Calculated properties

α-cristobalite SiO2(101) with 4.9 single silanols per nm², band of the C-H stretch of CH2 bonded to C and N (the higher in wavenumber of 2 such; one mode per cell) at the reacting site before the step O-Hf(NEtMe)(OH)2* + H2O → O-Hf(OH)3* + HNEtMe (earlier: Hf(NEtMe)4 binds at O-H and loses NEtMe as HNEtMe, then H2O replaces the grafted group's NEtMe with OH, releasing HNEtMe (twice)), 1.6 nm² cell by r²SCAN+rVV10 (remark: such values missed their lab check in r2SCAN+rVV10) → ω_harm 3047 cm-1, ν_anh (Morse estimate) 2916 cm-1, ν̃_harm with H replaced by ²H 2254 cm-1
β-Si3N4(0001) with 6.0 NH2 and 6.0 NH per nm², band of the antisymmetric N-H stretch of hydrogen-bonded NH2 bonded to Si (one mode per cell) at the reacting site after the step N-H* + N-Hf(NH2)3* → (N)2Hf(NH2)2* + NH3 (earlier: HfCl4 binds at N-H and loses Cl as HCl, then NH3 replaces the grafted group's Cl with NH2, releasing HCl (three times)), 1.5 nm² cell by r²SCAN+rVV10 (remark: such values missed their lab check in r2SCAN+rVV10; the product may have lower forms) → ω_harm 3509 cm-1, ν̃_harm with H replaced by ²H 2578 cm-1
elemental silicon-I, pair made of interstitial cobalt and a substitutional boron impurity, charge 0, C3v symmetry, local vibrational mode: the highest of 2, mainly a stretch of Si-B by r²SCAN → harmonic vibrational wavenumber 652 cm-1, harmonic mode frequency ω (64-site supercell, Brillouin zone sampled at one point) 654 cm-1, ω_harm (defect B: ¹¹B → ¹⁰B) 679 cm-1, harmonic LVM frequency ω with one ³⁰Si instead of ²⁸Si at a distance of 2.09 Å from the defect B atom 650 cm-1
Ru(0001), with a quarter layer of O in hcp hollows (2×2), band of the rock of CH3 bonded to Si (mixed with the antisymmetric Si-C stretch of CH3 bonded to Si; the 3rd highest in wavenumber of 3 such; 3 modes per cell) at the reacting site after the step SiMe3(NMe2) → SiMe3* + NMe2*, 1.0 nm² cell by r²SCAN+rVV10 (remark: such values missed their lab check in r2SCAN+rVV10; the product may have lower forms) → intensity-weighted average harmonic wavenumber 680 cm-1, ν̃_harm with H replaced by ²H 532 cm-1
cubic diindium trioxide, pair made of the oxygen self-interstitial and a molybdenum-on-indium substitution, charge 0, C1 symmetry, local vibrational mode: the highest of 6 by r²SCAN (remark: its lab check passed, but had no case like this) → harmonic vibrational wavenumber 808 cm-1, ¹⁸O-labelled mode wavenumber in the harmonic approximation (label replacing the ¹⁶O of the defect) 782 cm-1, harmonic wavenumber ν̃ with oxygen-18 substituted for one oxygen-16 atom at a distance of 2.39 Å from the defect's oxygen 802 cm-1